DFT results

## nickel niobate in Cmmm
r2SCAN results
remark: not the ground state
hole effective mass m_h* harmonically averaged over directions: 2.573 m0
maximum atom-resolved spin moment: 1.655 μ_B

## silver metasilicate in P212121, +1.6% uniaxial strain along [010], other dimensions held
r2SCAN results
hole effective mass m_h* harmonically averaged over directions: 2.148 m0
strain energy: 0.875 meV per atom
uniaxial stress (+ tensile, − compressive): 1.685 GPa

## C18H10Cl2O2S2 in P-1
r2SCAN results
remark: doubtful
hole effective mass m_h* harmonically averaged over directions: 6.404 m0

## CaO8SrY4 in F-43m, -1.6% biaxial strain in the (001) plane
r2SCAN results
remark: doubtful
hole effective mass m_h* harmonically averaged over directions: 1.567 m0

## Ge7S2SeTe4 in R3m, +1.6% biaxial strain in the (0001) plane
vdW-DF-C09 results
hole effective mass m_h* harmonically averaged over directions: 0.290 m0

## Cd3Se3Te2Zn2 in Cm, -2.25% uniaxial strain along [100]
vdW-DF-cx results
hole effective mass m_h* harmonically averaged over directions: 0.429 m0

## hexagonal diamond Si in P63/mmc
mBJ results
hole effective mass m_h* harmonically averaged over directions: 0.306 m0
measured: Si (Fd-3m): hole mass = 0.5 m_e (single effective mass)

## HfTiO4 in P-421m, +1% biaxial strain in the (001) plane, other dimensions held
LDA results
hole effective mass m_h* harmonically averaged over directions: 2.649 m0

## LiO8Sb3 in P21/c
HSE06 results
remark: doubtful
hole effective mass m_h* harmonically averaged over directions: 2.166 m0

## KAgO2 in Pmmm, -2% biaxial strain in the (001) plane
TASK results
hole effective mass m_h* harmonically averaged over directions: 1.826 m0

## O6SnSr2Zr in Pmm2
r2SCAN+rVV10 results
remark: doubtful
hole effective mass m_h* harmonically averaged over directions: 1.198 m0

## CaSbSe3 in R-3, on the lattice of CaSbS3
N12 results
hole effective mass m_h* harmonically averaged over directions: 1.046 m0

## Br5ClRb2Ti in I4mm
HSE06 results
remark: doubtful
hole effective mass m_h* harmonically averaged over directions: 1.237 m0

## RuAgF6 in R-3, +2.4% uniaxial strain along [0001], other dimensions held
HSE06 results
remark: doubtful
hole effective mass m_h* harmonically averaged over directions: 2.046 m0

## K2TlBr3 in Immm
PBEsol results
remark: doubtful
hole effective mass m_h* harmonically averaged over directions: 0.839 m0

## silicon diselenide in C2221
TPSS results
remark: doubtful
hole effective mass m_h* harmonically averaged over directions: 2.731 m0

## indium monosulfide in Pnnm, -3% uniaxial strain along [100]
PBEsol results
remark: doubtful: it relaxed to a cell whose proportions differ from the given one's by over 8%
hole effective mass m_h* harmonically averaged over directions: 0.278 m0
strain energy: 1.221 meV per atom
uniaxial stress (+ tensile, − compressive): -0.479 GPa

## LaNa3S3 in R-3
r2SCAN results
hole effective mass m_h* harmonically averaged over directions: 1.267 m0
median of the energy distribution of optical transitions: 6.357 eV

## CCl3F3Si in C2/m, at 3 GPa
r2SCAN+D3(BJ) results
hole effective mass m_h* harmonically averaged over directions: 2.003 m0

## AgBr3ClFe in P1
PBEsol results
remark: doubtful
hole effective mass m_h* harmonically averaged over directions: 1.720 m0

## Pb7Se5Te2 in R3m
PBEsol results
hole effective mass m_h* harmonically averaged over directions: 0.486 m0

## Ge3H3O6Sc in R3m, at 1.5 GPa
GLLB-SC results
hole effective mass m_h* harmonically averaged over directions: 4.061 m0

## BrCl5Cs2Ni in I4mm, +2.4% biaxial strain in the (001) plane
HSE06 results
remark: doubtful
hole effective mass m_h* harmonically averaged over directions: 1.941 m0

## LaCoH6 in R-3m
r2SCAN results
remark: doubtful
hole effective mass m_h* harmonically averaged over directions: 8.738 m0

## C10H8Br2F2N2Pd in P-1, at 1 GPa
HSEsol results
remark: doubtful
hole effective mass m_h* harmonically averaged over directions: 1.753 m0

## Al2N4SnZn in Pm, on the lattice of Sc2ZnSnN4
LDA results
hole effective mass m_h* harmonically averaged over directions: 0.515 m0

## Al8As3PSb4 in C2
PBEsol results
hole effective mass m_h* harmonically averaged over directions: 0.238 m0
Hill-averaged shear modulus G_H: 34.11 GPa
E_Hill: 86.84 GPa
Poisson's ratio ν_H in the Hill approximation: 0.273
estimated Vickers hardness (empirical correlation): 5.150 GPa

## Hg2MgTe5Zn2 in Imm2
r2SCAN results
hole effective mass m_h* harmonically averaged over directions: 0.197 m0

## SSc2Te2 in Cm
r2SCAN results
remark: doubtful: the gap is so narrow that the bands may be inverted
hole effective mass m_h* harmonically averaged over directions: 0.410 m0

## wurtzite ZnTe in P63mc, +1% uniaxial strain along [11-20]
rMGGAC results
hole effective mass m_h* harmonically averaged over directions: 0.323 m0
measured: unstrained ZnTe (F-43m): hole mass = 0.68 m_e

## CO2 in Pnma
r2SCAN+D3(BJ) results
hole effective mass m_h* harmonically averaged over directions: 3.574 m0

## BaCaHN in P63mc, +2.4% uniaxial strain along [0001], other dimensions held
HSE06 results
remark: doubtful: two programs disagree under PBEsol
hole effective mass m_h* harmonically averaged over directions: 1.771 m0